Computed values

Within PET-OMAD-S (machine-learned potential), RuSn2 (I4/mcm) (-2% biaxial strain in the (110) plane) is found to have a lowest optical-branch frequency at the BZ center (negative for an imaginary mode) of 83.61 cm^-1.
Within r²SCAN, Rb2NaInBr4 (P2/m) is found to have a lowest optical-branch frequency at the BZ center (negative for an imaginary mode) of 26.03 cm^-1.
Within GGA-PBEsol, Ca3CdO4 (Pmmm) ((001) biaxial strain, ε = -1%) is found to have a lowest optical-branch frequency at the BZ center (negative for an imaginary mode) of 106.2 cm^-1, a one-third of the trace of the high-frequency dielectric tensor of 4.356 and an isotropically averaged refractive index n(λ → ∞) of 2.087.
Within GGA-PBEsol, Cu5Ga (Cmmm) ((001) biaxial strain, ε = +2%) is found to have a lowest optical-branch frequency at the BZ center (negative for an imaginary mode) of 124.3 cm^-1.
Within SG4, Si (Ia-3) (at 8 GPa) is found to have a lowest optical-branch frequency at the BZ center (negative for an imaginary mode) of 99.80 cm^-1.
HfNbSe2Te2 (P-3m1) was studied in r2SCAN+D3(BJ), where its lowest optical-branch frequency at the BZ center (negative for an imaginary mode) equals 25.18 cm^-1.
Within HSE, Fe4ZrSi3 (P4/mmm) is found to have a lowest optical-branch frequency at the BZ center (negative for an imaginary mode) of 186.4 cm^-1.
Within MACE-MPA-0 (machine-learned potential), PtCu3 (C2/m) (fixed PtAu3 cell) is found to have a lowest optical-branch frequency at the BZ center (negative for an imaginary mode) of 10.91 cm^-1.
SnC2N2O2 (P-1) was studied in r2SCAN+rVV10, where its lowest optical-branch frequency at the BZ center (negative for an imaginary mode) equals 38.27 cm^-1.
Within GGA-PBEsol, zirconium ditelluride (Fd-3m) (fixed TiTe2 cell) is found to have a lowest optical-branch frequency at the BZ center (negative for an imaginary mode) of 63.65 cm^-1.
Within HSE, In2AlAs2Sb (P3m1) (fixed In2AlP2Sb cell) is found to have a lowest optical-branch frequency at the BZ center (negative for an imaginary mode) of 33.17 cm^-1.
Within PET-OMat-S (machine-learned potential), ScHf4Ti (Amm2) ((100) biaxial strain, ε = -1.2%) is found to have a lowest optical-branch frequency at the BZ center (negative for an imaginary mode) of 84.92 cm^-1.
Within r²SCAN, AcInS2 (P21/m) is found to have a lowest optical-branch frequency at the BZ center (negative for an imaginary mode) of 46.85 cm^-1, a one-third of the trace of the high-frequency dielectric tensor of 8.490 and an isotropically averaged refractive index n(λ → ∞) of 2.914.
Within PET-OMat-S (machine-learned potential), ordered Zn0.25Hg0.75Se0.25Te0.75 (R3m) is found to have a lowest optical-branch frequency at the BZ center (negative for an imaginary mode) of 18.89 cm^-1.
Within r²SCAN, CdAgPt2In2 (P-4m2) is found to have a lowest optical-branch frequency at the BZ center (negative for an imaginary mode) of 62.81 cm^-1.
Au3Pd2In (P-6m2) was studied in PET-OMat-S (machine-learned potential), where its lowest optical-branch frequency at the BZ center (negative for an imaginary mode) equals 34.78 cm^-1.